DFT results

C (space group #227), S_C-H_i complex, charge 0, spin 1/2, about Cs symmetry, nucleus: C with 4 C at 1.53 to 1.56 Å, 3.06 Å from the atom with the most spin, mean of 2 alike by HSE06 -> ¹³C isotropic hyperfine parameter a_iso 36.6 MHz, dipolar ¹³C hyperfine coupling constant T (A∥ = a_iso + 2T) 0.77 MHz, Voronoi atomic spin population ρ 0.009 electrons, atomic s spin population ρs (PAW sphere) 0.005 electrons, p contribution to the site's PAW-sphere spin magnetisation 0.003 electrons
beta-SiC, vanadium-for-Si substitution, 3C polytype, charge 0, spin 1/2, about D2d symmetry, nucleus: C with 3 Si at 1.87 to 1.88 Å and 1 V at 1.96 Å, 1.96 Å from the atom with the most spin, mean of 4 alike by PBEsol on HSE06 geometries (remark: not a gapped ground state in this method) -> ¹³C isotropic hyperfine parameter a_iso -10.7 MHz, dipolar ¹³C hyperfine coupling constant T (A∥ = a_iso + 2T) 0.41 MHz, Voronoi atomic spin population ρ -0.003 electrons